Computed values

NbGaAl2 [I-4m2], (110) surface | r²SCAN | WF: 4.07 eV
trigonal Pt3 Rh1 Sb4 (10$\bar{1}$3) [No. 164] | r²SCAN | WF: 4.81 eV
trigonal As2 Cu19 (0001) [No. 147] | r²SCAN | WF: 4.73 eV
cubic Au1 N1 Ni3 (3 1 0) [No. 221] | r²SCAN | WF: 4.79 eV
monoclinic Al9 Rh3 Sc2 (1 0 0) [No. 15] | r²SCAN | WF: 4.48 eV
Mn11Ge8 [Pnma], (100) surface | r²SCAN | WF: 4.61 eV
monoclinic Au2 B1 Mg3 Pt3 (2 0 $\bar{3}$) [No. 12] | r²SCAN | WF: 4.20 eV
tetragonal C2 Hf1 Ta1 (1 0 0) [No. 141] | r²SCAN | WF: 3.28 eV